Crystal; System; Theory; Remark; Result
N(CH₃)₃ on Al-terminated Al₃Ti(110); -; detailed balance with unit sticking on r²SCAN+rVV10//rev-vdW-DF2; the same calculation in rev-vdW-DF2 missed its lab check on binding energies; "log10 of the desorption rate constant in s⁻¹ (200 °C) 5.7; log10 of the desorption rate constant in s⁻¹ (300 °C) 7.5; log10 of the desorption rate constant in s⁻¹ (400 °C) 8.8"
hexafluorobutadiene adsorbed on AlN(0001), with NH2 on three in four of the top Al atoms and NH3 on the rest; associative (non-dissociative) adsorption at 1.00 nm⁻²; r²SCAN+rVV10; "not checked against measurements; the slab has an unscreened polarization field; at best metastable, as a reacted form is lower in r2SCAN+rVV10"; adsorption energy (negative if bound) -0.52 eV
SiCl₄ on a fluorinated bixbyite Y₂O₃(111) slab with 9.3 surface F per nm²; associative (non-dissociative) adsorption at 0.52 nm⁻²; r²SCAN+rVV10; "partly dissociated, with a bond stretched by over 18%; one of several forms of this termination"; "net Bader charge on the adsorbate 0.01 e; vacuum level shift on adsorption 0.67 eV"
third intermediate in the aqueous cleavage of the Si-N bond of Si(NH2)2F-NHSiH3 (a cluster model of silicon nitride) by H3PO4 with H3O⁺; "3 further explicit waters, etchant at 1 mol/L, its parts already together, associative path; at this point: adduct"; B3LYP-D4/C-PCM; -; Si-N distance (bond to the leaving group) 1.761 Å